{"formula": "rhombohedral GaAl₇O₁₂", "sg": "R3̄, rhombohedral", "case": "Co substituting for Ga", "xc": "the study of a defect (r²SCAN, against HSE06's band edges)", "defect's formation energy in mid-gap, under the growth that favours it [eV]": 0.18}
{"formula": "orthorhombic IrSbS", "sg": "Pca2₁, orthorhombic", "case": "S vacancy", "xc": "the study of a defect (r²SCAN, against HSE06's band edges)", "defect's formation energy in mid-gap, under the growth that favours it [eV]": 2.60}